Within DFT-PBE, Rh₃Te₄ (C2/m) is found to have a K0 of 86 GPa.
RbLiFe₂O₄ (P2₁) was studied in DFT (r2SCAN), where its magnetization M equals 0.0 Bohr magnetons per atom.